[r²SCAN ΔSCF on r²SCAN+rVV10 geometries] fluorinated bixbyite In2O3(111), with 3.4 bridging F per nm², surface In atom (bonded to 5 O, and to Cl of the adsorbate; 1.3 Å below the adsorbate-free surface's top heavy atom) beside reacted SiMe3Cl (split into C3H9FSi (with F from the slab, with no bond to the surface) and Cl (on In)), coverage 0.56 per nm² (remark: its lab check passed, but had no case like this; its calibration, in a metal, may not carry over; other products may be lower): core-level In 3d5/2 binding energy (from the vacuum level of the adsorbate-free surface, calibrated to one measured line) = 450.06 eV